formula	space group	system	theory	remark	a_iso(²⁷Al) [MHz]	axial part b of the aluminum-27 hyperfine interaction (A∥ = A_iso + 2b) [MHz]
alpha-Al2O3	R-3c	Hg atom occupying an Al lattice site (Hg_Al), charge +2, spin 1/2, about C1 symmetry, nucleus: Al with 6 O at 1.84 to 1.99 Å, 1.87 Å from the atom with the most spin	PBEsol on HSE06 geometries	the isotropic part lacks core polarization	-7.61	0.85
wurtzite AlN	P63mc	Y on Al's site next to Zn on Al's site, charge +1, spin 1, about C1 symmetry, nucleus: Al with 4 N at 1.87 to 1.91 Å, 4.34 Å from the atom with the most spin	PBEsol on HSE06 geometries	the isotropic part lacks core polarization	-7.31	0.42